Computed values

* aqueous [WO(OH)2(H2O)3]⁺, distorted octahedral, doublet: ωB97M-V/SMD//B3LYP-D4 with no outer waters W–oxo bond order (Wiberg) 1.81, lowest W–OH Wiberg bond index 0.81, largest W–O(hydroxo) Wiberg bond index 0.82, W–Ow Wiberg bond index (min) 0.25, highest WBI among the W–H2O bonds 0.34
* an O vacancy near the interface of amorphous SiO2 on amorphous InGaZnO4, 4.1 Å into the amorphous SiO2 from interface 1, at a site bonded to 2 Si: TASK (remark: one site in one model; a metastable level in HSE06; not converged with the cell's size; the same calculation in HSE06 missed its lab check) (+1/0) charge transition level above the VBM of amorphous InGaZnO4 1.84 eV
* hydroxylated anatase TiO2(001), with 4.7 terminal OH per nm², after replacing 1.6 OH per nm² by Cl, 1.28 nm² cell: r2SCAN+rVV10 vacuum level shift relative to the unmodified surface, referenced to the electrostatic potential deep in the slab 0.47 eV
* indiffusion of atomic oxygen at the aluminum/scandium-terminated Al3Sc(111) surface, adsorbed oxygen at 4.6 atoms per nm² (4 per cell), only the most loosely bound atom below the surface, moving from its most favorable site at most 2.15 Å deep to the most favorable one between 2.15 and 4.3 Å deep: RPBE + harmonic transition-state theory on rescaled rev-vdW-DF2 geometries and vibrations (remark: not checked against measurements; a lower route may have been missed) log₁₀[k(200 °C)/s⁻¹] 1.2, log₁₀[k(300 °C)/s⁻¹] 3.3, log₁₀[k(400 °C)/s⁻¹] 4.7
* clean ruthenium (0001) surface, N,N-dimethylaniline adsorbed, supercell area of 1.01 nm²: r2SCAN+rVV10 molecular ΔE_ads (negative for binding) -3.63 eV
* bare Cu(111), surface Cu atom (bonded to 9 Cu, and to Fe of the adsorbate; 0.1 Å above the adsorbate-free surface's top heavy atom) beside reacted Fe(CO)5 (split into C4FeO4 (on Cu) and CO (on Cu)), coverage 1.14 per nm²: r2SCAN+rVV10 (remark: other products may be lower) shortest Cu–Cu bond length 2.51 Å, upper end of the Cu–Cu bond-length range 2.57 Å, Cu–Fe bond length to the adsorbate 2.64 Å
* the gas-phase dissociative electron attachment e⁻ + HfF2(OH) → HfF2 + OH⁻: PBE0-D3(BJ)//ωB97X-D3(BJ) (remark: not checked against measurements; the spin-orbit correction may lower a closed shell slightly too much) 0 K thermochemical limit for the reaction 4.02 eV
* hydrogen-covered germanium (111) surface, reaction Si3H8(g) + H* → SiH3* + Si2H6(g) (exchange with a surface group; the two bonds swap partners) at a surface Ge atom, surface supercell of 1.25 nm²: transition-state theory on ωB97M-V//r2SCAN+rVV10 (remark: not checked against measurements) log10(rate/s⁻¹) per free site from the gas at 1 Torr, 300 °C -16.9, log10(rate/s⁻¹) per free site from the gas at 1 Torr, 400 °C -14.1, log10(rate/s⁻¹) per free site from the gas at 1 Torr, 500 °C -12.0, log10 of the surface reaction rate constant in s⁻¹, starting from the adsorbed state, at 300 °C -8.6, log10 of the surface reaction rate constant in s⁻¹, starting from the adsorbed state, at 400 °C -5.5, log10 of the surface reaction rate constant in s⁻¹, starting from the adsorbed state, at 500 °C -3.1
* polar orthorhombic (Pca21) ZrO2 with Sr on 3.12% of the cation sites and compensating vacancies on 1.56% of the O sites, fully relaxed, one Zr31SrO63 special quasirandom structure (SQS), single-domain, x_1 along the long axis and x_3 along P, with P referenced to fluorite: DFT-LDA (remark: not checked against measurements) piezoelectric strain coefficient d33 -3.6 pm/V, piezoelectric strain coefficient d31 0.1 pm/V, piezoelectric strain coefficient d32 -3.8 pm/V, piezoelectric strain coefficient d15 -1.8 pm/V, piezoelectric strain coefficient d24 8.5 pm/V, effective piezoelectric coefficient d33,f of a clamped film along c -4.87 pm/V
* the second intermediate in the aqueous cleavage of the Ge-O bond of GeH2(SiH3)-OH (a cluster model of SiGe) by HF2⁻, 3 further explicit waters, etchant at 1 mol/L, associative path; at this point: adduct: ωB97M-V/SMD//B3LYP-D4 bond order (Wiberg) of the Ge–O linkage to the departing fragment 0.22, IAO charge on the central Ge atom 0.69 e, leaving-oxygen IAO charge -0.78 e, Wiberg bond index of the newly formed Ge–F bond 0.47
* freestanding (100)-oriented tetragonal Hf0.5Zr0.5O2 (P42/nmc) thin film with a thickness of 8 cation layers, indices based on a 3.6 × 3.6 × 5.2 Å unit cell, layered Hf/Zr ordering, 4 adsorbed H2O per face, 37 Å² surface cell: r2SCAN on r2SCAN+rVV10 geometries (remark: the same calculation in r2SCAN+rVV10 missed its lab check; rough, as the bare film leaves this phase) adsorption energy per H2O relative to the bare film (negative if favorable) -1.068 eV
* amorphous WO3 with 4.1 × 10¹⁴ OH/cm² (model of W native oxide), reaction O-H* + HfCl4 → O-HfCl3* + HCl, supercell area of 1.46 nm²: r2SCAN+rVV10 (remark: not checked against measurements; one patch of a glass that a learned potential made) reaction energy before product desorption, relative to the separated reactants -1.03 eV, energy of the separated products relative to the separated reactants -0.73 eV, desorption energy of the gaseous by-product 0.30 eV
* free pair of neutral gallium and iodine atoms, different orbitals for different spins, lowest state found: scalar-relativistic PBE0 (remark: unlike r2SCAN's) net number of unpaired electrons at 0.6 Å 2
* full-Heusler Ni2TiSn, at the r2SCAN equilibrium geometry: r2SCAN meta-GGA (remark: the lattice has imaginary phonons at 295 K in one or more functionals) ρλ at constant λ 12.9 ×10⁻¹⁶ Ω m²
* β-Ga2O3 (space group C2/m), V_Ga center, charge +2, spin 3/2, on the Ga site with 4 O at a mean 1.84 Å, about C1 symmetry, nucleus: Ga with 6 O at 1.90 to 2.11 Å, 1.98 Å from the atom with the most spin: HSE06 hybrid DFT (remark: a lower, rearranged state exists; the state is in doubt; the ground state is unsure; the isotropic part lacks core polarization) smallest-magnitude principal value of the ⁶⁹Ga hyperfine tensor -26.6 MHz, middle principal value of A(⁶⁹Ga) by magnitude -26.9 MHz, ⁶⁹Ga principal hyperfine coupling constant (largest in magnitude) -27.8 MHz
* free pair of neutral beryllium and aluminum atoms, lowest state found, E_int/Vnn, with Vnn the nuclear repulsion energy: scalar-relativistic r2SCAN (remark: not checked against measurements) screening function φ(1.2 Å) 0.0186, screening function φ(1.3 Å) 0.0142, screening function φ(1.4 Å) 0.0104, screening function φ(1.5 Å) 0.00710, screening function φ(1.6 Å) 0.00445, screening function φ(1.8 Å) 0.000957
* gas-phase dissociation tBu-amd → CH3CNC(CH3)3 + NtBu, parent molecule: the neutral radical of the N,N'-di-tert-butylacetamidinato ligand: r2SCAN-D4//ωB97X-D3(BJ) (remark: not checked against measurements) 0 K bond dissociation energy 3.00 eV
* amorphous InGaZnO4 of low density (4.75 g/cm³), In atom (bonded to 5 O at 2.05 to 2.20 Å), defect-free, quenched sample 5: LAK on r2SCAN geometries (remark: such values missed their lab check, which had only other elements; a learned potential made the glass) C_Q (e²qQ/h) of ¹¹⁵In 222 MHz
* amorphous Al2O3 with a surface OH density of 7.2 nm⁻², N atom (bonded to 2 C and Si, and to Al of the surface) of intact adsorbed SiH2(NMe2)2, θ = 0.90 nm⁻²: PBEsol ΔSCF on r2SCAN+rVV10 geometries (remark: its lab check passed, but had no case like this; one small patch, and a learned potential made the glass; the surface is metastable, as it has a lower form) N 1s binding energy (referenced to the vacuum level of the adsorbate-free surface, calibrated to one measured line) 404.87 eV
* WOI3 adsorbed on the W(110) surface: RPBE//rev-vdW-DF2 (remark: the same calculation in rev-vdW-DF2 missed its lab check on binding energies; some starts fell apart, so it may be short-lived) harmonic-oscillator adsorption free energy at 10 Pa, 200 °C -2.39 eV, harmonic-oscillator adsorption free energy at 10 Pa, 300 °C -2.08 eV, harmonic-oscillator adsorption free energy at 10 Pa, 400 °C -1.76 eV
* amorphous GaZnO_x (Ga/Zn = 1/2), Ga atom (neighbours O at 1.87, 1.88, 2.08 and 2.09 Å; nearest metal Zn at 2.85 Å; 1.94 Å from the defect) with the most spin in its sphere at an O vacancy (charge +1; the missing O was bonded to 1 Ga and 3 Zn; nearest metals Ga at 1.9 Å, Zn at 2.2 Å, Zn at 2.3 Å, Zn at 2.5 Å and Zn at 3.5 Å): r2SCAN meta-GGA (remark: a learned potential made the glass; it may ionize in a larger cell; this form is never the stable one in HSE06) s-channel spin population in the atom's projector augmented-wave sphere 0.129 electrons, p component of the local spin magnetization in the PAW sphere 0.088 electrons, d-projected spin population within the atomic PAW sphere 0.002 electrons
* Si in place of Hf at the 180° domain wall on (010) in polar orthorhombic (Pca21) HfO2, with the tetragonal pattern reversed and the polar layers in register, which is locally Pbca, charge 0, defect at (0, 0, 0) of the non-polar parent's cell, one defect per 53 Å² of wall, wall moving with oxygen staying in its cation tetrahedron: r2SCAN on r2SCAN+rVV10 geometries (remark: not checked against measurements) barrier to the wall stepping through the defect in the more favourable direction 1.292 eV, barrier to the wall stepping through the defect in the less favourable direction 1.736 eV, overall DW propagation barrier across the defect site (easier direction) 2.072 eV, overall migration barrier of the domain wall past the defect in the harder direction 2.072 eV, domain-wall motion barrier without the defect, for the same wall area 2.063 eV
* N_O in amorphous In-Ga-Zn-O (In:Ga:Zn = 1:4:1), 3-fold O site, pre-defect bonds to Ga of 1.83/1.92/2.15 Å: HISS (remark: a learned potential made the glass; not checked against measurements, and a related check on crystals missed; one site in one model; includes a lasting rearrangement of the glass) charge-state transition level (1+/1-) under the CBM 1.42 eV, charge-state transition level (1+/1-) referenced to the VBM 2.52 eV
* Bi interstitial in a-Al2O3, Fermi level in the centre of the gap: DD-PBE0 on r2SCAN geometries (remark: not checked against measurements; a learned potential made the glass) most stable charge state 3 e